DFT results

A (001)-oriented surface of Bi2 Hg1 Sn2 in P-1, No. 2 (17.2 Å slab) was studied in HSE06 hybrid DFT (remark: doubtful: it includes the strain energy of another functional's geometry), where its surface energy γ equals 0.39 J m-2.

Within DFT-LDA, a (100)-oriented surface of F1 H2 K3 in Immm, No. 71 (9.7 Å slab) (remark: doubtful: it includes the strain energy of another functional's geometry) is found to have a surface energy γ of 0.47 J m-2.

Within HSE06 hybrid DFT, a (11-20)-oriented surface of Al1 Pt2 Y1 in R-3m, No. 166 (6.5 Å slab) (remark: doubtful: it includes the strain energy of another functional's geometry) is found to have a surface energy γ of 1.48 J m-2.

A (0001)-oriented surface of Ba1 Mo3 Te3 in P6_3/m, No. 176 (11.4 Å slab) was studied in GGA-PBEsol, where its surface energy γ equals 0.86 J m-2.

The (100) surface of RbCrI3 in C2/m (6.8 Å film) was studied in GGA-PBEsol, where its surface energy γ equals 0.08 J m-2.

A (110)-oriented surface of La1 Ru3 Ta2 in P4/mmm, No. 123 (4.4 Å slab) was studied in HSEsol+SOC (remark: doubtful: it includes the strain energy of another functional's geometry), where its surface energy γ equals 2.16 J m-2.

A (110)-oriented surface of Ag2 Ca3 Mg1 in P4/mmm, No. 123 (10.3 Å slab) was studied in GGA-PBEsol, where its surface energy γ equals 0.63 J m-2.

Within DFT-LDA, the (110) surface of SnCoGe in F-43m (6.2 Å film) (remark: doubtful: it includes the strain energy of another functional's geometry) is found to have a surface energy γ of 1.22 J m-2.

A (100)-oriented surface of In3 Mg2 Pd2 in C2/m, No. 12 (13.7 Å slab) was studied in vdW-DF-cx (remark: doubtful: it includes the strain energy of another functional's geometry), where its surface energy γ equals 1.12 J m-2.

A (110)-oriented surface of B1 Co1 in Pnma, No. 62 (3.9 Å slab) was studied in PBEsol+SOC, where its surface energy γ equals 3.07 J m-2.

Within HSE06 hybrid DFT, the (11-20) surface of Ta2CN in P-6m2 (5.9 Å film) (remark: doubtful: it includes the strain energy of another functional's geometry) is found to have a surface energy γ of 3.02 J m-2.

Within GGA-PBEsol, a (110)-oriented surface of Hf1 Mo1 Zn1 Zr1 in P4mm, No. 99 (9.5 Å slab) is found to have a surface energy γ of 2.05 J m-2.

Within r2SCAN meta-GGA, a (11-20)-oriented surface of Cd2 Mg2 S3 Te1 in P3m1, No. 156 (6.3 Å slab) is found to have a surface energy γ of 0.42 J m-2.

A (100)-oriented surface of Al1 As1 Ga1 N1 in Pmn2_1, No. 31 (6.9 Å slab) was studied in PET-MAD-S 1.6 (machine-learned potential), where its surface energy γ equals 0.73 J m-2.

Within GGA-PBEsol, a (010)-oriented surface of Cr1 Ru2 in Pnma, No. 62 (4.0 Å slab) is found to have a surface energy γ of 2.88 J m-2.

The (110) surface of NbRh2Al in P4/mmm (4.1 Å film) was studied in r2SCAN meta-GGA, where its surface energy γ equals 2.45 J m-2.

The (001) surface of NaCuZrTe3 in Pnma (10.8 Å film) was studied in GGA-PBEsol, where its surface energy γ equals 0.33 J m-2.

A (110)-oriented surface of Au1 Cu1 Sn1 in F-43m, No. 216 (8.6 Å slab) was studied in GGA-PBEsol, where its surface energy γ equals 0.90 J m-2.

The (10-10) surface of Mo2CrRuN4 in P-3m1 (4.9 Å film) was studied in GGA-PBEsol (remark: doubtful: the reference from which the result counts may be unsound), where its surface energy γ equals 1.45 J m-2.

Within PET-OMAD-S (machine-learned potential), a (001)-oriented surface of perovskite YGaO3 in Pnma, No. 62 (7.9 Å slab) is found to have a surface energy γ of 1.42 J m-2.

A (100)-oriented surface of Mg1 Te2 Zn1 in Pna2_1, No. 33 (11.4 Å slab) was studied in vdW-DF3-opt2 (remark: doubtful: it includes the strain energy of another functional's geometry), where its surface energy γ equals 0.39 J m-2.

Within PET-MAD-S 1.6 (machine-learned potential), a (100)-oriented surface of Ba2 F6 Pb1 in Immm, No. 71 (6.4 Å slab) is found to have a surface energy γ of 0.50 J m-2.

The (100) surface of Ga5P2As2Sb in C2 (8.9 Å film) was studied in HSE06 hybrid DFT (remark: doubtful: it includes the strain energy of another functional's geometry), where its surface energy γ equals 1.00 J m-2.

A (100)-oriented surface of Co1 Cs1 Cu1 S2 in I-4m2, No. 119 (3.8 Å slab) was studied in r2SCAN meta-GGA (remark: doubtful: it includes the strain energy of another functional's geometry), where its surface energy γ equals 0.42 J m-2.